First-principles data

Compound & Case & Functional & Remark & Result \\
\hline
clean m-HfO2(-111) & N atom (in C9H17HfN2; bonded to 2 C and Hf, and to Hf of the surface; one of 2 alike) of the adsorbed product of the step HfCp(NMe2)3 → Hf(C5H5)(NMe2)2* + NMe2*, areal coverage of 0.76 per square nanometer & HSE06 ΔSCF on r²SCAN+rVV10 geometries & not checked against measurements; the product may have lower forms & core-level N 1s binding-energy shift relative to N bonded to 2 C and Hf in gaseous HfCp(NMe2)3, a mean over 3 such atoms 0.52 eV \\
bare, unpassivated NiSi(010) (space group No. 62, Pnma setting, b shortest) & N atom (in C6H18N3Sn; bonded to 2 C and Sn, and to Si of the surface; N-C 1.48 to 1.49 Å, N-Sn 2.39 Å, N-surface Si 1.86 Å) of reacted Sn(NMe2)4 (split into C6H18N3Sn (on Ni and Si) and C2H6N (on Si)), areal coverage of 0.44 per square nanometer & PBEsol ΔSCF on r²SCAN+rVV10 geometries & not checked against measurements; the thin slab distorts; the surface is metastable, as it has a lower form; other products may be lower & work-function-corrected N 1s binding energy shift (adsorbate-free surface Φ added) from N bonded to 2 C and Sn in tetrakis(dimethylamido)tin(IV) vapour 0.37 eV \\
bare Al(111) surface & N atom (bonded to 4 Al of the surface) of reacted NF3 (split into N (on Al) and 3 × F (on Al)), areal coverage of 0.91 per square nanometer & r²SCAN ΔSCF on r²SCAN+rVV10 geometries & not checked against measurements; other products may be lower & XPS chemical shift of N 1s vs. N bonded to 3 F in NF3(g) (adsorbate-free surface work function added) -13.67 eV; initial-state N 1s binding energy shift (vs. N bound to 3 F in gaseous NF3, work function of the adsorbate-free surface added) -8.66 eV; final-state (FS) term of the N 1s CLS (ref. N bound to 3 F in NF3 gas, adsorbate-free surface WF added) -5.01 eV \\
α-cristobalite SiO2(101) surface with 4.9 single silanol groups per nm² & N atom (in a molecule with no bond to the surface; bonded to 2 H and N; accepting an H bond from O) of intact adsorbed MeNHNH2, areal coverage of 0.61 per square nanometer & r²SCAN ΔSCF on r²SCAN+rVV10 geometries & not checked against measurements & core-level N 1s binding-energy shift (relative to N bonded to 2 H and N in gaseous MeNHNH2) 0.76 eV; initial-state part of the N 1s shift (relative to N bonded to 2 H and N in gaseous MeNHNH2) 1.71 eV; final-state (screening) part of the N 1s shift (relative to N bonded to 2 H and N in gaseous MeNHNH2) -0.95 eV \\
β-Si3N4(0001) (6.0 NH2/nm², 6.0 NH/nm²) & N atom (in C12H29N3Ta; bonded to 2 C and Ta; one of 2 alike) of the adsorbed product of the step N-H* + Ta(NtBu)(NEt2)3 → N-Ta(NtBu)(NEt2)2* + HNEt2, areal coverage of 0.67 per square nanometer & PBEsol ΔSCF on r²SCAN+rVV10 geometries & not checked against measurements; the product may have lower forms & ΔBE(N 1s) relative to N coordinated to 2 C and one Ta in gaseous Ta(NtBu)(NEt2)3 -0.82 eV \\
bare Cu(110) surface & N atom (in H3N2; bonded to 2 H and N, and to Cu of the surface) of the adsorbed product of the step N2H4 → NHNH2* + H* (N2H4 dissociates at a bond to H), areal coverage of 0.93 per square nanometer & PBEsol ΔSCF on r²SCAN+rVV10 geometries & not checked against measurements; the product may have lower forms & N 1s binding energy shift with respect to N bound to 2 H and another N in gaseous N2H4 (adsorbate-free surface's work function added) -1.11 eV \\
bare Co(0001) & N atom (bonded to N, and to 3 Co of the surface) of intact adsorbed N2O, coverage 1.19 per nm² & PBEsol ΔSCF on r²SCAN+rVV10 geometries & not checked against measurements; at best metastable, as a reacted form is lower & N 1s XPS BE shift (ref. N bonded to N in N2O gas, adsorbate-free surface WF added) -5.31 eV \\
Si3N4 on the polar planes of Al0.25Ga0.75N & N atom (bonded to 1 H at 1.03 Å, 2 Si at 1.90 to 1.91 Å and 1 Ga at 2.12 Å; 4.0 Å from the defect's centre; 1.4 Å into the amorphous Si3N4 from the interface at the metal face (0001) of Al0.25Ga0.75N) at a Ga dangling bond (backed by three N) (charge +1; 1.1 Å into the Al0.25Ga0.75N from the interface at the metal face (0001) of Al0.25Ga0.75N) in a stack & HSE06 ΔSCF & atoms' shifts narrowly missed their lab check; one small model of the interface & ΔEB(N 1s) relative to the same atom in the defect-free system 0.48 eV \\